Calculated properties

## La2MnVO6 (No. 12)
r2SCAN+U results
density: 6.39 g/cm³
energy above competing phases: 10 meV/atom

## thorium tetrachloride (No. 141)
r2SCAN meta-GGA results
density: 4.48 g/cm³
energy above competing phases: 10 meV/atom
cohesive energy: 4.74 eV/atom
expt.: density 4.59 g/cm³ (tetragonal, 298 K), cohesive energy 4.75 eV per atom (heats of formation)

## Eu2ScP2Cl (No. 164)
r2SCAN meta-GGA results
density: 5.17 g/cm³
energy above competing phases: 38 meV/atom
cohesive energy: 4.57 eV/atom
states at Fermi level: 0.44 per eV per atom

## KYMn2O6 (P4/mmm)
r2SCAN meta-GGA results
density: 5.26 g/cm³
energy above competing phases: 71 meV/atom
cohesive energy: 5.30 eV/atom

## Mn2Co2C (No. 123)
DFT (PBE) results
density: 7.45 g/cm³
energy above competing phases: 112 meV/atom
cohesive energy: 5.07 eV/atom
states at Fermi level: 1.03 per eV per atom

## KCr2O4 (No. 11)
r2SCAN+rVV10 results
density: 3.77 g/cm³
energy above competing phases: 35 meV/atom
cohesive energy: 5.13 eV/atom
states at Fermi level: 0.55 per eV per atom

## Ca2WPN5 (No. 26)
r2SCAN meta-GGA results
density: 5.66 g/cm³
cohesive energy: 5.42 eV/atom

## OsCu3Al4 (No. 229)
DFT (PBE) results
density: 7.56 g/cm³
energy above competing phases: 84 meV/atom
cohesive energy: 4.34 eV/atom
states at Fermi level: 0.36 per eV per atom

## Ca2MnGaO5 (Ima2)
r2SCAN meta-GGA results
density: 4.31 g/cm³
energy above competing phases: -9 meV/atom
cohesive energy: 5.37 eV/atom
states at Fermi level: 0.07 per eV per atom

## LiLuSiO4 (I-4)
r2SCAN meta-GGA results
density: 6.21 g/cm³
energy above competing phases: 131 meV/atom
cohesive energy: 6.25 eV/atom

## SrCuMn2O6 (No. 12)
r2SCAN meta-GGA results
density: 4.61 g/cm³
cohesive energy: 4.97 eV/atom

## LiBeSb (No. 186)
r2SCAN meta-GGA results
density: 4.50 g/cm³
energy above competing phases: 15 meV/atom
cohesive energy: 2.97 eV/atom

## Cs3Ni2AsO2(AsO4)2 (No. 1)
r2SCAN+U results
density: 4.51 g/cm³
energy above competing phases: 9 meV/atom

## Sr4Mn3O9 (No. 44)
r2SCAN+U results
density: 5.19 g/cm³
energy above competing phases: 38 meV/atom

## Cr5B3 (I4/mcm)
DFT (PBE) results
density: 6.61 g/cm³
energy above competing phases: -10 meV/atom
cohesive energy: 5.34 eV/atom
states at Fermi level: 0.78 per eV per atom

## RbCdAs (P4/nmm)
r2SCAN+rVV10 results
density: 5.24 g/cm³
energy above competing phases: -97 meV/atom
cohesive energy: 2.28 eV/atom